The 193Ir nuclear gamma resonance (NGR) spectrum of cubic Rb2AgIrCl6 (Fm-3m) was studied in r2SCAN+rVV10, where its δ(Ir) relative to metallic Ir equals -2.15 mm/s and its quadrupole splitting (QS) at the Ir site equals 0.00 mm/s.
The 193Ir nuclear gamma resonance (NGR) spectrum of tetragonal SrIrAuGa2 (P4/nmm) was studied in DFT-r2SCAN, where its δ(Ir) relative to metallic Ir equals 0.83 mm/s.
The 193Ir nuclear gamma resonance (NGR) spectrum of orthorhombic ZrNiRhIr (Pmmm) was studied in DFT-r2SCAN, where its δ(Ir) relative to metallic Ir equals 1.02 mm/s.
Within r2SCAN+rVV10, the 193Ir nuclear gamma resonance (NGR) spectrum of monoclinic IrPtBi6 (C2/m) is found to have a δ(Ir) relative to metallic Ir of -0.54 mm/s.